Simulation summary

LaHO2 (P21/m), (001) biaxial strain, ε = -1.5% / PET-MAD-S 1.6 (machine-learned potential) / energy relative to the unstrained cell: 2.509 meV/atom / mean in-plane stress, positive in tension: -2.027 GPa